r2SCAN meta-GGA gives Ni2Sr3Ge3 in Cmcm an imaginary part of the interband dielectric function at 0.5 eV of 48, an imaginary part of the interband dielectric function at 0.75 eV of 26, an imaginary part of the interband dielectric function at 1 eV of 17, an imaginary part of the interband dielectric function at 1.25 eV of 15, an imaginary part of the interband dielectric function at 1.5 eV of 13 and an imaginary part of the interband dielectric function at 2 eV of 10.

r2SCAN+rVV10 gives Cs4SiS4 in P42/nmc a main component V_zz of the EFG tensor at Cs of 6.38 ×10²¹ V/m², an asymmetry parameter η of the Cs EFG tensor of 0.66, a magnitude of the Cs quadrupole coupling constant of 0.529 MHz, a highest zero-field quadrupole resonance frequency of the Cs nuclei of 0.108 MHz, a main component V_zz of the EFG tensor at Si of 0.41 ×10²¹ V/m² and an asymmetry parameter η of the Si EFG tensor of 0.00.

r2SCAN meta-GGA predicts that AgCoLa2C in P4/mmm has a L* of 78, a CIELAB a* of -3, a b* value of 7 and a C*_ab of 8.

HSE06 hybrid DFT predicts that C16H10BrNO4 in P-1 has a calculated direct band gap of 2.74 eV and a calculated E_gap with SO coupling of 2.73 eV.

r2SCAN meta-GGA predicts that Ti4CrS8 in C2/m has a 46 component of the elastic stiffness tensor in Voigt notation of -6.3 GPa.

r2SCAN meta-GGA gives Zn7Cu5Y in Imm2 a mean Bader basin volume V_Bader of Y of 15.1 Å3, a mean Bader basin volume V_Bader of Cu of 13.5 Å3 and a mean Bader basin volume V_Bader of Zn of 14.3 Å3.

r2SCAN meta-GGA gives UCoSe3 in Pnma a mean Bader charge on cobalt atoms of 0.60 e, a mean Bader charge on uranium atoms of 1.97 e and a mean Bader charge on selenium atoms of -0.86 e.

HSE06 hybrid DFT predicts that CuLa2CsSeS3 in Cmcm has a calculated direct band gap of 1.92 eV and a calculated E_gap with SO coupling of 1.85 eV.